cubic Ni3Si in Pm-3m, cubic, Y impurity, chemical-potential range limited by precipitation of the pure elements or by vacancies forming spontaneously, without other compounds as competing phases
functional: r2SCAN
remark: this method missed its lab check
equilibrium activation energy Q for diffusion via Ni vacancies in the Ni-rich limit, measured from its lowest-energy site: 4.20 eV
activation energy for Ni-vacancy-mediated diffusion at equilibrium under Si-rich conditions, referenced to the most stable site: 1.60 eV